When the sublimation 1/2 Hf2(C8H20N2Si)4(s) → HfC16H40N4Si2(g) (C8H20N2Si has SMILES CC(C)[N-][Si](C)(C)[N-]C(C)C) (molecular crystal, space group P21/c, 4 formula units per primitive cell, hypothetical packing copied from the Zr analogue) is calculated with r2SCAN+rVV10//rev-vdW-DF2 (remark: the same calculation in rev-vdW-DF2 missed its lab check on differences between like compounds), the static-lattice sublimation energy is 189.9 kJ mol⁻¹ and the latent heat of sublimation at 298 K, estimated by subtracting 2RT from the static energy is 184.9 kJ mol⁻¹.
When the sublimation Cu3(C9H15N2)3(s) → Cu3(C9H15N2)3(g) (C9H15N2 has SMILES CC(C)c1cc(C(C)C)[n-]n1) (molecular crystal, space group P21/c, 4 formula units per primitive cell) is calculated with r2SCAN+rVV10//rev-vdW-DF2 (remark: the same calculation in rev-vdW-DF2 missed its lab check on differences between like compounds), the static-lattice sublimation energy is 224.6 kJ mol⁻¹ and the latent heat of sublimation at 298 K, estimated by subtracting 2RT from the static energy is 219.6 kJ mol⁻¹.